Within r²SCAN, BaMg2Si2 (P4/nmm) is found to have an optical absorption per unit volume of a small spherical particle in water between 400 and 700 nm of 11 μm²/μm³ and an optical absorption per unit volume of a small spherical particle in water between 700 and 1350 nm of 6.8 μm²/μm³.
Within r²SCAN, CaZn2(PO4)2 (P-1) is found to have a density-of-states mass of conduction electrons of 0.53 mₑ, an effective density of states for electrons at T = 300 K of 9.6e+18 cm⁻³, an energy separation between the two lowest conduction bands of 1.88 eV, a hole effective mass m_p* of 5.9 mₑ, a density of states effective mass of holes of 8.0 mₑ and a valence band effective density of states N_v at 300 K of 5.7e+20 cm⁻³.
Sr3AgSi2 (Pnma) was studied in r²SCAN, where its Fermi-level density of states equals 0.69 per eV per atom.
BaCuGa2Si (Imm2) was studied in r²SCAN, where its Ga 4p PDOS per atom integrated over occupied states equals 2.4, its centroid of the occupied Ga 4p PDOS (E_F = 0) equals -3.27 eV, its Si 3p PDOS per atom integrated over occupied states equals 3.2 and its centroid of the occupied Si 3p PDOS (E_F = 0) equals -2.89 eV.
rhombohedral Th2Fe7 was studied in r²SCAN, where its mean Th Bader volume equals 21.8 Å3 and its mean Fe Bader volume equals 14.3 Å3.
HfNiB3 (Cmcm) was studied in r²SCAN, where its plasma energy ħω_p equals 2.89 eV, its root-mean-square Fermi velocity equals 3.34 ×10⁵ m/s, its bulk resistivity × electron mean free path equals 21.7 ×10⁻¹⁶ Ω m², its smallest intraband plasma frequency equals 2.39 eV, its highest plasma frequency ω_p in any direction equals 3.42 eV and its ρλ along the most favorable axis equals 15.3 ×10⁻¹⁶ Ω m².
Within r²SCAN, Nb5ZnSb2 (I4/mcm) is found to have a plasma energy ħω_p of 2.55 eV, a root-mean-square Fermi velocity of 2.59 ×10⁵ m/s, a bulk resistivity × electron mean free path of 22.9 ×10⁻¹⁶ Ω m², a smallest intraband plasma frequency of 2.35 eV, a highest plasma frequency ω_p in any direction of 2.91 eV and a ρλ along the most favorable axis of 19.3 ×10⁻¹⁶ Ω m².
MgTe (I4/m) was studied in r2SCAN+rVV10, where its formation energy per atom equals -0.9 eV atom⁻¹. When MgTe (wurtzite (B4), P63mc) is measured, the formation enthalpy is -208 kJ/mol (298 K).
Nb6MoPt (Pm-3) was studied in r²SCAN, where its CIELAB lightness L* equals 85, its colour parameter a* equals 1, its color parameter b* equals 4 and its C* (CIELAB color) equals 4.
Within r²SCAN, Li3MgHg2 (P-3m1) is found to have an atomic volume of 18 A^3/atom.
Within r²SCAN, Ba4Au3Ga (Pmm2) is found to have an orbital-resolved DOS at E_F for Ba 5d (eV⁻¹ per Ba atom) of 0.71, an orbital-resolved DOS at E_F for Au 5d (eV⁻¹ per Au atom) of 0.039, an orbital-resolved DOS at E_F for Ga 4s (eV⁻¹ per Ga atom) of 0.024 and an orbital-resolved DOS at E_F for Ga 4p (eV⁻¹ per Ga atom) of 0.75.
Within r²SCAN, Y2Sc2O (P4/mmm) is found to have an optical absorption per unit volume of a small spherical particle in water between 400 and 700 nm of 25 μm²/μm³ and an optical absorption per unit volume of a small spherical particle in water between 700 and 1350 nm of 7.9 μm²/μm³.
Within r²SCAN, Y4ZrIn5 (P4/mmm) is found to have a bulk elastic modulus of 68 GPa.
Within r²SCAN, Y5Ru3Ga2 (I213) is found to have a Ga 4p PDOS per atom integrated over occupied states of 2.2 and a centroid of the occupied Ga 4p PDOS (E_F = 0) of -2.48 eV.
Within r2SCAN+rVV10, KAmS2 (R-3m) is found to have a real part of the dielectric constant at a wavelength of 633 nm of 6.8 and an imaginary relative permittivity (2nk) at 633 nm of 1.2.
Within r²SCAN, Fe8GaGe2 (Immm) is found to have an abs(C_Q) for Ge of 3.46 MHz and a highest ν_NQR(Ge) of 0.568 MHz.
Cr3RhAs4 (P2/m) was studied in r²SCAN, where its As 4p PDOS per atom integrated over occupied states equals 3.7 and its centroid of the occupied As 4p PDOS (E_F = 0) equals -3.69 eV.
Within r²SCAN, ErZnAsO (P4/nmm) is found to have an As 4p PDOS per atom integrated over occupied states of 4.5, a centroid of the occupied As 4p PDOS (E_VBM = 0) of -2.82 eV, an O 2p PDOS per atom integrated over occupied states of 4.9 and a centroid of the occupied O 2p PDOS (E_VBM = 0) of -4.58 eV.
Within r²SCAN, CaPdCuGe2 (I-4m2) is found to have an optical absorption per unit volume of a small spherical particle in water between 400 and 700 nm of 23 μm²/μm³ and an optical absorption per unit volume of a small spherical particle in water between 700 and 1350 nm of 8.0 μm²/μm³.
Ba3MgAg2 (P4/mmm) was studied in r²SCAN, where its d_NN(Ba–Ag) equals 3.51 Å and its d_NN(Ba–Mg) equals 3.79 Å.
Within r2SCAN+U+rVV10, CrBr2·2H2O (C2/m) is found to have a Cr local moment of 3.12 Bohr magnetons.
Within r²SCAN, ordered Cr2Se1.5S1.5 (R3) is found to have a density-of-states mass of conduction electrons of 3.9 mₑ, an effective density of states for electrons at T = 300 K of 1.9e+20 cm⁻³, a splitting between the lowest CB and the next like-spin CB of 0.00 eV, a hole effective mass m_p* of 0.82 mₑ, a density of states effective mass of holes of 1.3 mₑ and a valence band effective density of states N_v at 300 K of 3.6e+19 cm⁻³.
Within r2SCAN+rVV10, K4Ce3AcSe8 (R-3m) is found to have an energy separation between the spin-up and spin-down valence band maxima of 0.02 eV and a width of the fully spin-polarized energy window above the CBM of 0.05 eV.
Ba7Rh(BO3)6 (R-3) was studied in r²SCAN, where its shear elastic modulus equals 30.2 GPa, its E equals 79.4 GPa, its Poisson coefficient equals 0.31, its ρ_calc equals 5.01 g/cc, its bulk modulus of elasticity equals 69.2 GPa and its universal anisotropy index A^U equals 0.14.
Within r2SCAN+rVV10, C17H8AgF3N2O3S (P-1) is found to have a mean Ag Bader volume of 22.6 Å3, a mean C Bader volume of 10.5 Å3, a mean O Bader volume of 17.5 Å3, a mean N Bader volume of 20.2 Å3, a mean H Bader volume of 6.4 Å3 and a mean S Bader volume of 4.7 Å3.
Within r²SCAN, BaRh(PO4)2 (C2/m) is found to have a spontaneous magnetization of 0.072 T and a spin polarization P at the Fermi energy of -99 %.
Within r²SCAN, LuPb2 (I4/mmm) is found to have a DOS at E_F with SOC of 0.81 per eV per atom.
Within r²SCAN, V6CrMn (Amm2) is found to have a C44 of 38.2 GPa, a C55 of 89.8 GPa and a C66 of 50.2 GPa.
Ba4SrSn5O15 (P4/mmm) was studied in HSE06, where its calculated E_g equals 2.6 eV.
Mg5Ir2Cu (Pbam) was studied in r²SCAN, where its plasma energy ħω_p equals 3.73 eV, its root-mean-square Fermi velocity equals 5.03 ×10⁵ m/s, its bulk resistivity × electron mean free path equals 19.8 ×10⁻¹⁶ Ω m², its smallest intraband plasma frequency equals 3.39 eV, its highest plasma frequency ω_p in any direction equals 4.32 eV and its ρλ along the most favorable axis equals 16.5 ×10⁻¹⁶ Ω m².
Within HSE06, BiP5 (P21/m) is found to have a bandgap calculated with spin–orbit coupling (SOC) of 0.00 eV.
Within r2SCAN+rVV10, rock-salt terbium monotelluride (remark: metallic, and in good metals electrons carry most of the heat) is found to have a Pugh ratio (K/G) of 2.72, a longitudinal speed of sound of 3.60 km/s, a speed of sound (transverse waves) of 1.79 km/s, a mean sound velocity v_m of 2.01 km/s, a Debye characteristic temperature of 195 K and a theoretical minimum κ_L of 0.42 W/(m K).